Within optB88-vdW//r2SCAN+rVV10, the reaction [C6H6N]* + HfCl4 → Cl* + [C6H6N]HfCl3 at a full inhibitor layer of aniline (bound by aniline + OH* → C6H6N* + H2O; 4.2 per nm²) on amorphous HfO2 with 6.7 OH/nm² (in-plane cell area 1.19 nm²) (remark: not checked against measurements; one patch of a glass that a learned potential made) is found to have a reaction energy to the adsorbed products, relative to the separated reactants of -0.92 eV and an overall reaction energy, separated reactants to separated products of 0.13 eV.
An O atom (bonded to 1 In and 2 Ga; 2.75 Å from the defect) at an O vacancy holding one H (charge -1; as H on metal; the missing O was bonded to 1 In, 1 Ga and 1 Zn; nearest metals In at 1.6 Å, Ga at 1.7 Å, Zn at 2.5 Å, Zn at 2.7 Å and Ga at 3.7 Å) in amorphous InGaZnO4 was studied in HSE06 on r2SCAN geometries (remark: such values missed their lab check; a learned potential made the glass; metals trap two of the electrons, and in HSE06 such forms are almost never as stable as charge +1), where its ¹⁷O NMR quadrupolar coupling parameter C_Q equals 5.12 MHz.
gaseous MoO2Cl(OEt)⁻ (doublet, anion of: chloro(ethoxo)dioxomolybdenum) was studied in ωB97X-D3(BJ), where its Mo partial atomic charge (Hirshfeld) equals 0.71 e, its charge from Hirshfeld population analysis on each terminal O bound to the central Mo equals -0.48 e, its Cl partial atomic charge (Hirshfeld) equals -0.39 e, its Hirshfeld charge of the OEt ligand equals -0.36 e, its Hirshfeld spin density on Mo equals 0.79 and its unpaired spin population on each terminal O of the central Mo from Hirshfeld analysis equals 0.03.
Within ωB97M-V//ωB97X-D3(BJ), the gas-phase dissociation GeMe2(NH2)2⁺ → GeMe(NH2)2⁺ + CH3 (remark: not checked against measurements) is found to have a ΔE_diss(0 K) of 0.95 eV.
the gas-phase DEA reaction SnCl3(NH2) + e⁻ → SnCl2(NH2) + Cl⁻ was studied in CCSD(T)//ωB97X-D3(BJ) (remark: not checked against measurements), where its thermochemical threshold at 0 K equals 0.11 eV.
Within PBEsol + transition-state theory with r2SCAN vibrations, an adsorbed Si atom on I4/mmm Pt2Si(110) with Si termination (lowest-energy termination, no surface reconstruction) (remark: the same calculation in r2SCAN missed its lab check on pure metals' adatoms; the barrier is too low for transition-state theory) is found to have a log10 of the single-defect diffusivity in the [-110] direction in cm² s⁻¹ at 300 °C of -5.4, a log10 of the mass-transfer surface diffusivity δ_s·D_s in cm^3/s along [-110] at 100 °C, stoichiometric composition of -35.5, a log10 of the mass-transfer surface diffusivity δ_s·D_s in cm^3/s along [-110] at 300 °C, stoichiometric composition of -26.8 and a log10 of the mass-transfer surface diffusivity δ_s·D_s in cm^3/s along [-110] at 400 °C, stoichiometric composition of -24.4.
the cleavage of the Al–O bond of the aluminum silicate cluster model Al(OH)2(H2O)-OSi(OH)3 by HF2⁻ in water (3 added explicit waters, c(etchant) = 1 mol/L, via initial addition of the new group to the metal) was studied in ωB97M-V/SMD//B3LYP-D4 (remark: this method missed its lab check; the change with temperature is unreliable; the metal has fewer neighbors than in many solids, so may react far more easily than its film; the metal may hold too few waters; ωB97M-V's barriers on metals are below measured ones; forms with a further bridge, which can be much lower, were left out), where its free energy of activation ΔG_act (80 °C, max. rise from reactants or any prior minimum) equals 61.1 kJ/mol and its log₁₀(k_TST/s⁻¹) per bond (80 °C, [etchant] = 1 M) equals 3.8.
one Pt atom replacing one Si atom 4.5 Å under the Si-terminated (011) face of IrSi (lattice constants ordered b < a < c) was studied in RPBE on rescaled rev-vdW-DF2 geometries (remark: the same calculation in rev-vdW-DF2 missed its lab check on pure metals; a whole plane shifted sideways, so it may depend on the slab's size), where its substitution energy of Pt for Si relative to bulk Pt and bulk Si equals 2.90 eV.